Simulation summary

Compound  System  Theory  Remark  Thermochemical threshold energy at 0 K [eV]
gas-phase ion-pair dissociation e⁻ + MoF₂Cl₂ → MoFCl₂⁺ + F⁻ + e⁻  -  ωB97M-V//ωB97X-D3(BJ)  not checked against measurements  10.40
the gas-phase dissociative ionization e⁻ + AuMe → Au + CH3⁺ + 2 e⁻  -  B2GP-PLYP-D3(BJ)//ωB97X-D3(BJ)  not checked against measurements  12.41
the gas-phase dissociative ionization e⁻ + InMe(OH) → InMe⁺ + OH + 2 e⁻  -  ωB97M-V//ωB97X-D3(BJ)  not checked against measurements  9.84
gas-phase dissociative ionization e⁻ + MoCl3(OMe) → MoCl2(OMe)⁺ + Cl + 2 e⁻  -  CCSD(T)//ωB97X-D3(BJ)  not checked against measurements  11.29
gas-phase dissociative electron attachment e⁻ + Zr(iPr)Cl3 → Zr(iPr)Cl2⁻ (rearranged) + Cl  -  ωB97M-V//ωB97X-D3(BJ)  not checked against measurements; a ground state's spin is unsure; spin-contaminated  4.13
the gas-phase dissociative electron attachment e⁻ + C2F3Br → C2F3 + Br⁻  parent molecule: bromotrifluoroethylene  r2SCAN-D4//ωB97X-D3(BJ)  not checked against measurements  0.08
gas-phase dissociative ionization e⁻ + NiF(acac) → NiF⁺ + acac + 2 e⁻  acac: acetylacetonato  B2GP-PLYP-D3(BJ)//ωB97X-D3(BJ)  not checked against measurements  13.63
gas-phase dissociative ionization e⁻ + PO(OMe) → P(OMe)⁺ + O + 2 e⁻  -  PBE0-D3(BJ)//ωB97X-D3(BJ)  not checked against measurements  14.90
the gas-phase dissociative electron attachment e⁻ + SiH4 → SiH3⁻ + H  -  PBE0-D3(BJ)//ωB97X-D3(BJ)  not checked against measurements  2.39
gas-phase dissociative electron attachment e⁻ + GeCl4(PMe3) → GeCl3(PMe3)⁻ (as loosely held pieces) + Cl  -  r2SCAN-D4//ωB97X-D3(BJ)  not checked against measurements  0.13
gas-phase dissociative electron attachment e⁻ + tBuCOOH → (CH3)2CC(O)OH + CH3⁻  parent molecule: pivalic acid  ωB97M-V//ωB97X-D3(BJ)  not checked against measurements  3.25
gas-phase ion-pair dissociation e⁻ + BCl₃(OH₂) → BCl₂(OH₂)⁺ + Cl⁻ + e⁻  -  r2SCAN-D4//ωB97X-D3(BJ)  not checked against measurements  7.05
gas-phase ion-pair formation e⁻ + InCl(OtBu) → In(OtBu)⁺ + Cl⁻ + e⁻  -  r2SCAN-D4//ωB97X-D3(BJ)  not checked against measurements  6.76
electron-attachment-induced cleavage of vapor-phase GeHF into neutral GeF and the atomic hydrogen anion  -  r2SCAN-D4//ωB97X-D3(BJ)  not checked against measurements  2.08
MnCl(CO)₄⁻ formation through loss of neutral CO in DEA to gaseous MnCl(CO)₅  -  PBE0-D3(BJ)//ωB97X-D3(BJ)  not checked against measurements  -1.21
Ru(O₂CH)⁻ formation through loss of neutral O₂CH in DEA to gaseous Ru(O₂CH)₂  -  r2SCAN-D4//ωB97X-D3(BJ)  not checked against measurements  3.22
gas-phase reaction e + GeOCl → GeCl + O⁺ + 2e  -  r2SCAN-D4//ωB97X-D3(BJ)  not checked against measurements  17.98
gas-phase dissociative ionization e⁻ + Al(MeCp)Me2 → Al(MeCp)Me + CH3⁺ + 2 e⁻  -  PBE0-D3(BJ)//ωB97X-D3(BJ)  not checked against measurements  13.15
the gas-phase dissociative ionization e⁻ + SiClBr3 → SiClBr2⁺ + Br + 2 e⁻  -  PBE0-D3(BJ)//ωB97X-D3(BJ)  not checked against measurements  11.49
the gas-phase dissociative electron attachment e⁻ + AlCl2(StBu) → AlCl2 + StBu⁻  -  ωB97M-V//ωB97X-D3(BJ)  not checked against measurements  1.86
gas-phase dissociative ionization e⁻ + Si(vinyl)3 → Si(vinyl)2⁺ + C2H3 + 2 e⁻  -  r2SCAN-D4//ωB97X-D3(BJ)  not checked against measurements  10.56
gas-phase ion-pair formation e⁻ + SbCl2(SMe) → SbCl(SMe)⁺ + Cl⁻ + e⁻  -  CCSD(T)//ωB97X-D3(BJ)  not checked against measurements  7.29
the gas-phase dissociative electron attachment e⁻ + RhCl(PF3)2 → RhCl(PF3) + PF3⁻  -  B2GP-PLYP-D3(BJ)//ωB97X-D3(BJ)  not checked against measurements; a ground state's spin is unsure  2.64
the gas-phase dissociative electron attachment e⁻ + Si(vinyl)F3 → SiF3 + C2H3⁻  -  B2GP-PLYP-D3(BJ)//ωB97X-D3(BJ)  not checked against measurements  3.99